Simulation summary

At the HSE06 (partly with r2SCAN force constants) + T-matrix and Boltzmann transport level, a C_O center in alpha-alumina in #167 (zero charge, 2 unpaired e⁻, directional avg.) (remark: the same calculation in r2SCAN missed its lab check; leaves out scattering by the defect's spin or reorientation) shows a defect concentration for a 10% reduction in lattice thermal conductivity at 300 K of 1.8e+20 per cm³.